formula & symmetry & case & method & result \\
\hline
Mg2Zn2TeSe3 & Fmm2 & - & r2SCAN0 & calculated band gap 3.50 eV \\
zinc-blende AlP & F-43m & -0.5% biaxial strain in the (110) plane & GFN1-xTB (tight binding) & E(ε) − E(0) 0.470 meV/atom; average in-plane stress (tensile positive) -0.717 GPa \\